Computed values

| compound | system | method | mean bond length from Ga to the ligand's O on N [Å] | mean bond length from Ga to the ligand's carbonyl O [Å] | average Ga–Ow bond distance [Å] | number of H-bonds donated to outer-shell waters | number of HOH···solute hydrogen bonds from the outer waters |
|---|---|---|---|---|---|---|---|
| [Ga(C2H4NO2)(H2O)4]²⁺(aq) | octahedral, singlet, ligand bound by 1 O on N and 1 carbonyl O, protonated at amide N; ligand, in any protonation state: acetohydroxamate | B3LYP-D4/C-PCM with 12 explicit outer waters | 2.002 | 2.014 | 1.993 | 8 | 4 |